Simulation summary

- tetragonal Pb3ZrSn2O9 [#123]: SevenNet-l3i5 (machine-learned potential) lowest optical phonon at the zone centre (negative if imaginary) -113.9 cm⁻¹
- orthorhombic magnesium thiogallate [#66]: PET-OMat-S (machine-learned potential) lowest optical phonon at the zone centre (negative if imaginary) -91.54 cm⁻¹
- orthorhombic Sn2GeSiN4 [#26]: PET-OMat-S (machine-learned potential) lowest optical phonon at the zone centre (negative if imaginary) 57.87 cm⁻¹
- AlBN2 [Pmmn], at 6 GPa: rev-vdW-DF2 lowest optical phonon at the zone centre (negative if imaginary) -382.1 cm⁻¹
- orthorhombic Ga2BP3 [#44], +3% biaxial strain in the (001) plane, other dimensions held: DFT (PBEsol) lowest optical phonon at the zone centre (negative if imaginary) 107.8 cm⁻¹
- trigonal SnSi5 [#156], +1.2% biaxial strain in the (0001) plane: DFT-LDA lowest optical phonon at the zone centre (negative if imaginary) 69.54 cm⁻¹
- tetragonal zirconium silicon telluride [#129], -0.5% biaxial strain in the (100) plane: PBE+D3(BJ) lowest optical phonon at the zone centre (negative if imaginary) 92.41 cm⁻¹
- AgInTe2 [P-4m2]: rev-vdW-DF2 lowest optical phonon at the zone centre (negative if imaginary) 26.41 cm⁻¹